Computed values

zinc blende ZnS with Mg on 25% of the cation sites, stress-free, one quasi-random Zn36Mg12S48 cell | HSE06 on r2SCAN+rVV10 geometries (remark: this method missed its lab check) | computed band gap (counting any defect levels) 3.65 eV
an antiparallel bilayer of GaSe-type InS on SnSe2 in AbC BaaB stacking, sites lettered from the bottom, anions in capitals, strained to a common lattice | optB86b-vdW (remark: not checked against measurements) | computed band gap 0.70 eV
wurtzite AlN with 25% Sr and 25% Ge on the cation sublattice, fully relaxed Al$_{24}$Sr$_{12}$Ge$_{12}$N$_{48}$ supercell, one special quasi-random structure | r2SCAN (remark: the same calculation in HSE06 missed its lab check) | computed band gap (counting any defect levels) 1.21 eV
wurtzite AlN with 16.7% Ga and 16.7% Y on the cation sublattice, zero stress, single Al$_{32}$Ga$_8$Y$_8$N$_{48}$ SQS, homogeneous polarization switching via the nonpolar h-BN-like phase | HSE06 on r2SCAN+rVV10 geometries | computed band gap (at the transition state) 3.25 eV